First-principles data

Formula & System & Functional & Remark & Fermi contact term for ⁶⁹Ga [MHz] & Axial hyperfine coupling constant b of ⁶⁹Ga (with A∥ = a + 2b) [MHz] \\
\hline
gallium nitride & Wᵢ defect, charge +2, spin 1, about Cs symmetry, nucleus: Ga with 3 N at 1.87 to 2.09 Å, 1 W at 2.38 Å and 5 Ga at 2.45 to 2.72 Å, part of the defect, 2.38 Å from the atom with the most spin & DD-PBE0 on HSE06 geometries & the isotropic part lacks core polarization & -256 & -5.70 \\